{"formula": "Nd2Br3", "sg": "C2/m", "xc": "r²SCAN+rVV10", "formation energy [eV/atom]": -1.79}
{"formula": "Ba8Pt3Ag", "sg": "R-3m", "xc": "r²SCAN+rVV10", "formation energy [eV/atom]": -0.53}
{"formula": "CaSc3In4", "sg": "R-3m", "xc": "DFT (r2SCAN)", "formation energy [eV/atom]": -0.49}
{"formula": "Rh2IrInB", "sg": "P4/mmm", "xc": "DFT (r2SCAN)", "formation energy [eV/atom]": -0.35}
{"formula": "CuNiMn4Se8", "sg": "F-43m", "xc": "DFT (r2SCAN)", "formation energy [eV/atom]": -0.65}
{"formula": "Y3Mg4", "sg": "P63/m", "xc": "DFT (r2SCAN)", "formation energy [eV/atom]": -0.03}
{"formula": "Ba2SrPbS4", "sg": "Imma", "xc": "r²SCAN+rVV10", "formation energy [eV/atom]": -2.00}
{"formula": "Zr2RuAl3", "sg": "P63/mmc", "xc": "DFT (r2SCAN)", "formation energy [eV/atom]": -0.69}
{"formula": "PbFeIO6", "sg": "P312", "xc": "DFT (r2SCAN)", "formation energy [eV/atom]": -0.95}
{"formula": "RbTlTeSe4", "sg": "Cm", "xc": "r²SCAN+rVV10", "formation energy [eV/atom]": -0.49}
{"formula": "ScMgAg", "sg": "P-62m", "xc": "DFT (r2SCAN)", "formation energy [eV/atom]": -0.18}
{"formula": "La8MgZn2", "sg": "C2/m", "xc": "DFT (r2SCAN)", "formation energy [eV/atom]": -0.13}
{"formula": "Ca2Pt3Al4Si", "sg": "P-4m2", "xc": "DFT (r2SCAN)", "formation energy [eV/atom]": -0.92}
{"formula": "Cs2S2O3·H2O", "sg": "C2/m", "xc": "DFT (r2SCAN)", "formation energy [eV/atom]": -1.49}
{"formula": "SrCaMg", "sg": "I4mm", "xc": "DFT (r2SCAN)", "formation energy [eV/atom]": -0.03}
{"formula": "K3MoH8", "sg": "I-42m", "xc": "DFT (r2SCAN)", "formation energy [eV/atom]": -0.26}
{"formula": "ScFePd6", "sg": "P4/mmm", "xc": "DFT (r2SCAN)", "formation energy [eV/atom]": -0.50}
{"formula": "Rb3YAc2O6", "sg": "C2/m", "xc": "DFT (r2SCAN)", "formation energy [eV/atom]": -2.80}
{"formula": "Cs2CeAcS4", "sg": "P2/m", "xc": "r²SCAN+rVV10", "formation energy [eV/atom]": -2.15}
{"formula": "C20H20N4", "sg": "P-1", "xc": "r²SCAN+rVV10", "formation energy [eV/atom]": 0.01}
{"formula": "C5H8N2O3", "sg": "P21", "xc": "r²SCAN+rVV10", "formation energy [eV/atom]": -0.46}
{"formula": "Mn3FeP2", "sg": "Pmc21", "xc": "DFT (r2SCAN)", "formation energy [eV/atom]": -0.52}
{"formula": "NaCe2(PO4)3", "sg": "Cc", "xc": "DFT (r2SCAN)", "formation energy [eV/atom]": -2.90}
{"formula": "LuPuO4", "sg": "P4/mmm", "xc": "r²SCAN+U", "formation energy [eV/atom]": -3.46}
{"formula": "Sc2In3NpSe6", "sg": "C2/m", "xc": "r²SCAN+rVV10", "formation energy [eV/atom]": -1.32}
{"formula": "TlFePaO5", "sg": "P-1", "xc": "r²SCAN+U", "formation energy [eV/atom]": -2.32}
{"formula": "LiPrSn2", "sg": "Cmcm", "xc": "DFT (r2SCAN)", "formation energy [eV/atom]": -0.66}
{"formula": "La2Ga2Sn", "sg": "P4/mbm", "xc": "DFT (r2SCAN)", "formation energy [eV/atom]": -0.76}
{"formula": "Tl2AgAlCl6", "sg": "P-3m1", "xc": "r²SCAN+rVV10", "formation energy [eV/atom]": -1.36}
{"formula": "Y3TiPd12", "sg": "P4/mmm", "xc": "DFT (r2SCAN)", "formation energy [eV/atom]": -0.82}
{"formula": "Ba6BiAs2P", "sg": "P21/c", "xc": "r²SCAN+rVV10", "formation energy [eV/atom]": -1.18}
{"formula": "Cs3SbBr2F6", "sg": "C2/m", "xc": "DFT (r2SCAN)", "formation energy [eV/atom]": -2.48}